First-principles data

C₈H₇NO₂S (space group P2₁/c, no. 14)
functional: r2SCAN+rVV10
electron density of states mass: 3.5 m_e
effective density of conduction states at 300 K: 1.6e+20 per cm³
distance to the next conduction band: 0.00 eV
hole mass: 6.0 m_e
hole density of states mass: 7.4 m_e
effective density of valence states at 300 K: 5.1e+20 per cm³

F₃HTl (space group C2/c, no. 15)
functional: r2SCAN
electron density of states mass: 3.7 m_e
effective density of conduction states at 300 K: 1.8e+20 per cm³
distance to the next conduction band: 1.25 eV
hole mass: 1.6 m_e
hole density of states mass: 1.9 m_e
effective density of valence states at 300 K: 6.6e+19 per cm³

O₉PoSb₃ (space group Cmcm, no. 63)
functional: r2SCAN
electron density of states mass: 3.2 m_e
effective density of conduction states at 300 K: 1.4e+20 per cm³
distance to the next conduction band of its spin: 0.02 eV
hole mass: 4.8 m_e
hole density of states mass: 4.6 m_e
effective density of valence states at 300 K: 2.5e+20 per cm³

C₁₆H₁₅N₃OS (space group P1̄, no. 2)
functional: r2SCAN+rVV10
electron density of states mass: 3.1 m_e
effective density of conduction states at 300 K: 1.3e+20 per cm³
distance to the next conduction band: 0.02 eV
hole mass: 34 m_e
hole density of states mass: 15 m_e
effective density of valence states at 300 K: 1.4e+21 per cm³

Ca2ZnFeSi4O12 (space group C2)
functional: r2SCAN+U
electron density of states mass: 0.43 m_e
effective density of conduction states at 300 K: 7.1e+18 per cm³
distance to the next conduction band of its spin: 0.33 eV
hole density of states mass: 26 m_e
effective density of valence states at 300 K: 3.3e+21 per cm³
distance to the next valence band of its spin: 1.36 eV

BaBr₆CaMg (space group P3̄1c, no. 163)
functional: r2SCAN+rVV10
electron density of states mass: 0.40 m_e
effective density of conduction states at 300 K: 6.5e+18 per cm³
distance to the next conduction band: 0.48 eV
hole mass: 3.7 m_e
hole density of states mass: 9.7 m_e
effective density of valence states at 300 K: 7.6e+20 per cm³

K3Na2PuO6 (space group C2/m)
functional: r2SCAN
electron density of states mass: 8.0 m_e
effective density of conduction states at 300 K: 5.7e+20 per cm³
distance to the next conduction band of its spin: 0.00 eV
distance to the conduction bottom of the other spin: 0.18 eV
hole mass: 6.4 m_e
hole density of states mass: 6.3 m_e

C₁₀H₈N₄ (space group P1̄, no. 2)
functional: r2SCAN+rVV10
electron density of states mass: 5.5 m_e
effective density of conduction states at 300 K: 3.2e+20 per cm³
distance to the next conduction band: 2.13 eV
hole mass: 6.4 m_e
hole density of states mass: 12 m_e
effective density of valence states at 300 K: 9.8e+20 per cm³

F₃O₃Tl₃W (space group R3, no. 146)
functional: r2SCAN
electron density of states mass: 2.6 m_e
effective density of conduction states at 300 K: 1e+20 per cm³
distance to the next conduction band: 0.32 eV
hole mass: 3.0 m_e
hole density of states mass: 3.0 m_e
effective density of valence states at 300 K: 1.3e+20 per cm³

Na2SrPaS4 (space group I-4m2)
functional: r2SCAN+rVV10
electron density of states mass: 0.92 m_e
effective density of conduction states at 300 K: 2.2e+19 per cm³
distance to the next conduction band of its spin: 0.18 eV
hole density of states mass: 27 m_e
effective density of valence states at 300 K: 3.5e+21 per cm³
distance to the next valence band of its spin: 1.91 eV

K₃NpO₄ (space group P2/c, no. 13)
functional: r2SCAN
electron density of states mass: 13 m_e
effective density of conduction states at 300 K: 1.2e+21 per cm³
distance to the next conduction band of its spin: 0.00 eV
distance to the conduction bottom of the other spin: 0.49 eV
hole mass: 22 m_e
hole density of states mass: 13 m_e

C₉H₁₁NO₅ (space group P2₁, no. 4)
functional: r2SCAN+rVV10
electron density of states mass: 7.7 m_e
effective density of conduction states at 300 K: 5.4e+20 per cm³
distance to the next conduction band: 0.02 eV
hole mass: 4.1 m_e
hole density of states mass: 4.2 m_e
effective density of valence states at 300 K: 2.2e+20 per cm³

AlCa₂O₆Ru (space group C2/m, no. 12)
functional: r2SCAN
electron density of states mass: 10 m_e
effective density of conduction states at 300 K: 8.4e+20 per cm³
distance to the next conduction band of its spin: 0.00 eV
hole mass: 5.9 m_e
hole density of states mass: 9.6 m_e
effective density of valence states at 300 K: 7.4e+20 per cm³

K₂Ni(CO₃)₂·4H₂O (space group P2₁/c, no. 14)
functional: r2SCAN+U+rVV10
electron density of states mass: 15 m_e
effective density of conduction states at 300 K: 1.5e+21 per cm³
distance to the next conduction band of its spin: 0.00 eV
distance to the conduction bottom of the other spin: 0.58 eV
hole mass: 18 m_e
hole density of states mass: 11 m_e

InK₂NaSb₂ (space group Cmce, no. 64)
functional: r2SCAN+rVV10
electron density of states mass: 0.29 m_e
effective density of conduction states at 300 K: 4e+18 per cm³
distance to the next conduction band: 0.00 eV
hole mass: 0.79 m_e
hole density of states mass: 1.6 m_e
effective density of valence states at 300 K: 5.1e+19 per cm³

Cs3Tl2I3Br2 (space group I4/mmm)
functional: r2SCAN+rVV10
electron density of states mass: 0.49 m_e
effective density of conduction states at 300 K: 8.6e+18 per cm³
distance to the next conduction band: 0.29 eV
hole mass: 2.9 m_e
hole density of states mass: 5.6 m_e
effective density of valence states at 300 K: 3.3e+20 per cm³

double perovskite Cl₆Cs₂DyNa
functional: r2SCAN+rVV10
electron density of states mass: 3.5 m_e
effective density of conduction states at 300 K: 1.6e+20 per cm³
distance to the next conduction band: 0.00 eV
hole mass: 2.4 m_e
hole density of states mass: 8.9 m_e
effective density of valence states at 300 K: 6.6e+20 per cm³

DyErN₄Sm₂ (space group P2/m, no. 10)
functional: r2SCAN
electron density of states mass: 0.45 m_e
effective density of conduction states at 300 K: 7.6e+18 per cm³
distance to the next conduction band: 0.00 eV
hole mass: 0.48 m_e
hole density of states mass: 1.0 m_e
effective density of valence states at 300 K: 2.5e+19 per cm³

C₂H₄O₆P₂Sn₂ (space group P2₁/c, no. 14)
functional: r2SCAN+rVV10
electron density of states mass: 2.3 m_e
effective density of conduction states at 300 K: 9e+19 per cm³
distance to the next conduction band: 0.00 eV
hole mass: 2.2 m_e
hole density of states mass: 5.1 m_e
effective density of valence states at 300 K: 2.9e+20 per cm³

BrH₂N₃Sr₆ (space group P3̄m1, no. 164)
functional: r2SCAN
electron density of states mass: 1.9 m_e
effective density of conduction states at 300 K: 6.7e+19 per cm³
distance to the next conduction band: 0.06 eV
hole mass: 18 m_e
hole density of states mass: 27 m_e
effective density of valence states at 300 K: 3.5e+21 per cm³

In₆MoO₁₂ (space group R3̄, no. 148)
functional: r2SCAN
electron density of states mass: 7.5 m_e
effective density of conduction states at 300 K: 5.2e+20 per cm³
distance to the next conduction band: 0.08 eV
hole mass: 6.9 m_e
hole density of states mass: 10 m_e
effective density of valence states at 300 K: 8.3e+20 per cm³

Er₂Li₃ScSe₆ (space group C2/m, no. 12)
functional: r2SCAN
electron density of states mass: 1.2 m_e
effective density of conduction states at 300 K: 3.3e+19 per cm³
distance to the next conduction band: 0.42 eV
hole mass: 0.81 m_e
hole density of states mass: 2.6 m_e
effective density of valence states at 300 K: 1e+20 per cm³

aluminum arsenate (AlAsO₄) (space group P2₁, no. 4)
functional: r2SCAN
electron density of states mass: 0.55 m_e
effective density of conduction states at 300 K: 1e+19 per cm³
distance to the next conduction band: 1.48 eV
hole mass: 3.8 m_e
hole density of states mass: 7.7 m_e
effective density of valence states at 300 K: 5.4e+20 per cm³

Bi₂Cs₃KO₅ (space group Cm, no. 8)
functional: r2SCAN+rVV10
electron density of states mass: 4.0 m_e
effective density of conduction states at 300 K: 2e+20 per cm³
distance to the next conduction band: 0.15 eV
hole mass: 7.6 m_e
hole density of states mass: 6.0 m_e
effective density of valence states at 300 K: 3.7e+20 per cm³